Calculated properties

With DFT (r2SCAN), we obtain for orthorhombic thulium cobalt germanide TmCoGe2 (Cmcm, No. 63) a width of the hyperbolic range of photon energy of 0.00 eV, a chroma C* of 5, a lightness L* of 69, a redness a* of 5, a yellowness b* of -3 and a least plasma energy over polarisations of 2.75 eV.